Calculations on a Ta-for-In substitution in zinc blende InP (dopant-favourable growth limit, (Δμ_Ta, Δμ_In) = (-1.86, -0.48) eV with respect to the elements) with r²SCAN+rVV10 with HSE06 band edges (remark: not checked against measurements) yield a defect formation energy at the valence band maximum (q = +2) of 1.38 eV, a defect formation energy at the valence band maximum (q = +1) of 1.96 eV, a defect formation energy at the valence band maximum (q = 0) of 2.87 eV, a defect formation energy at the valence band maximum (q = -1) of 4.83 eV and a defect formation energy with E_F halfway between the VBM and CBM of 2.66 eV. With r²SCAN with HSE06 band edges, we obtain for an O-for-N substitution in α-Si3N4 (Wyckoff position 6c, coordinated by 3 Si at an average distance of 1.73 Å, most favourable growth conditions, Δμ_O = -4.67 eV and Δμ_N = -2.23 eV relative to the elemental phases) (remark: not checked against measurements) a defect formation energy at the valence band maximum (q = +1) of -1.34 eV, a defect formation energy at the valence band maximum (q = 0) of 3.21 eV, a defect formation energy at the valence band maximum (q = -1) of 7.11 eV and a defect formation energy with E_F halfway between the VBM and CBM of 1.73 eV. Calculations on a C-for-Al substitution in Al7InN8 (space group #8) (chemically ordered alloy, 4b position with a first shell of 4 N at a mean radius of 1.89 Å, μ − μ_element = 0 eV for C and -3.06 eV for Al) with r²SCAN with HSE06 band edges (remark: an unsure finite-size correction; not checked against measurements) yield a defect formation energy at the valence band maximum (q = -3) of 18.07 eV. Calculations on a Be-for-Si substitution in 3C-SiC (space group #216) (dopant-favourable growth limit, (Δμ_Be, Δμ_Si) = (-0.43, -0.59) eV with respect to the elements) with r²SCAN with HSE06 band edges (remark: not checked against measurements) yield a defect formation energy at the valence band maximum (q = -1) of 4.53 eV, a defect formation energy at the valence band maximum (q = -2) of 5.95 eV and a defect formation energy with E_F halfway between the VBM and CBM of 3.41 eV. Calculations on a Re-for-Al substitution in wurtzite AlN (dopant-favourable growth limit, (Δμ_Re, Δμ_Al) = (0, -2.23) eV with respect to the elements) with r²SCAN with HSE06 band edges (remark: an unsure finite-size correction; not checked against measurements) yield a defect formation energy at the valence band maximum (q = +4) of -1.69 eV, a defect formation energy at the valence band maximum (q = +3) of -1.48 eV, a defect formation energy at the valence band maximum (q = -3) of 20.13 eV and a defect formation energy at the valence band maximum (q = -4) of 26.09 eV. Calculations on a Ti-for-Ga substitution in beta-Ga2O3 (Wyckoff position 4i, 6-fold coordinated by O at 2.00 Å on average, chemical potentials chosen to minimize the formation energy, μ_Ti = -3.27 eV and μ_Ga = -0.17 eV referenced to the elements) with r²SCAN with HSE06 band edges (remark: not checked against measurements) yield a defect formation energy at the valence band maximum (q = +1) of -3.13 eV and a defect formation energy with E_F halfway between the VBM and CBM of -1.04 eV. With r²SCAN with HSE06 band edges, we obtain for a Sb-for-Zr substitution in ZrHfO4 (space group #4) (chemically ordered alloy, growth conditions giving the lowest formation energy, Δμ(Sb) = -0.57 eV, Δμ(Zr) = -7.32 eV with respect to elemental Sb and Zr) (remark: not checked against measurements) a defect formation energy at the valence band maximum (q = +1) of -2.14 eV, a defect formation energy at the valence band maximum (q = 0) of 1.26 eV, a defect formation energy at the valence band maximum (q = -1) of 4.17 eV and a defect formation energy with E_F halfway between the VBM and CBM of 0.71 eV. Calculations on Te on As's site in CuAu-ordered GaAlAs2 (space group P-4m2) (an ordered alloy, in the growth that favours it most, with chemical potentials relative to the elements of -0.34 eV for Te and -0.36 eV for As) with r²SCAN with HSE06 band edges (remark: not checked against measurements) yield a defect formation energy at the valence band maximum (q = +1) of -0.43 eV, a defect formation energy at the valence band maximum (q = -1) of 3.39 eV and a defect formation energy with E_F halfway between the VBM and CBM of 0.49 eV. With r²SCAN+rVV10 with HSE06 band edges, we obtain for a P-for-Se substitution in monoclinic As2Se3 (Wyckoff 4e, CN = 2 (As), ⟨d⟩ = 2.41 Å, best-case growth for incorporation, μ − μ(element) = 0 eV for P and -0.23 eV for Se) (remark: not checked against measurements) a defect formation energy at the valence band maximum (q = +1) of 0.27 eV, a defect formation energy at the valence band maximum (q = 0) of 1.13 eV, a defect formation energy at the valence band maximum (q = -1) of 2.02 eV and a defect formation energy with E_F halfway between the VBM and CBM of 1.02 eV. Calculations on a substitutional Gd impurity in Ge-I (for atomic reservoirs at Δμ(Gd) = 0 eV and Δμ(Ge) = 0 eV, zero being the pure element) with r²SCAN with HSE06 band edges (remark: an unsure finite-size correction; not converged with the cell's size; the guest's 4f shell is frozen; not checked against measurements) yield a defect formation energy at the valence band maximum (q = +1) of 1.46 eV and a defect formation energy at the valence band maximum (q = 0) of 1.63 eV. With r²SCAN with HSE06 band edges, we obtain for a Sr-for-Zn substitution in wurtzite ZnO (dopant-favourable growth limit, (Δμ_Sr, Δμ_Zn) = (-2.72, -0.02) eV with respect to the elements) (remark: not converged with the cell's size; not checked against measurements) a defect formation energy at the valence band maximum (q = 0) of 0.96 eV and a defect formation energy with E_F halfway between the VBM and CBM of 0.96 eV. With r²SCAN with HSE06 band edges, we obtain for Au in an interstitial position in bixbyite In2O3 (space group #206) (at the chemical-potential limit giving the lowest formation energy, Δμ(Au) = 0 eV (elemental reference)) (remark: a lower state may be missing; the defect may not keep this charge in a larger cell; an unsure finite-size correction; not checked against measurements) a defect formation energy at the valence band maximum (q = +5) of 0.19 eV. Calculations on a N-for-O substitution in ZrO2 (space group #29) (occupying 4a, 3 Zr + 1 O coordination at an average 2.23 Å, most favourable growth limit (N at -1.03 eV, O at -4.11 eV relative to the elements)) with r²SCAN with HSE06 band edges (remark: an unsure finite-size correction; not checked against measurements) yield a defect formation energy at the valence band maximum (q = +5) of -4.05 eV. With hybrid DFT (HSE06), we obtain for Ru in an interstitial position in tungstenite (WS2) (space group #194) (using elemental reference phases for the atomic chemical potentials) (remark: a lower state may be missing; a hybrid suits this metal reservoir poorly; not checked against measurements) a defect formation energy at the valence band maximum (q = -2) of 5.40 eV. Calculations on Rh on Ge's site in GeSi3 (space group P-4m2) (an ordered alloy, in the growth that favours it most, with chemical potentials relative to the elements of -1.72 eV for Rh and 0 eV for Ge) with r²SCAN with HSE06 band edges (remark: not checked against measurements) yield a defect formation energy at the valence band maximum (q = +1) of 1.68 eV, a defect formation energy at the valence band maximum (q = 0) of 2.18 eV, a defect formation energy at the valence band maximum (q = -1) of 2.98 eV and a defect formation energy with E_F halfway between the VBM and CBM of 2.15 eV. With hybrid DFT (HSE06), we obtain for an In-for-Mo substitution in hexagonal MoTe2 (using elemental reference phases for the atomic chemical potentials) (remark: not converged with the cell's size; a hybrid suits this metal reservoir poorly; not checked against measurements) a defect formation energy at the valence band maximum (q = +1) of 2.98 eV.